Simulation summary

* Al4CO4 (Cmc21), +2.25% shear strain between [010] and [100]: DD-RSH-CAM lowest photon energy hν with α ≥ 10 μm⁻¹ 7.290 eV, reflectance (589 nm) 6.467 %, n(589 nm) 1.682, 589 nm extinction coefficient 0.000, n(193 nm) 1.939, 193 nm extinction coefficient 0.000; vs measured: unstrained Al4CO4 (orthorhombic): refractive index = 2.01 (at 589 nm, greatest principal value)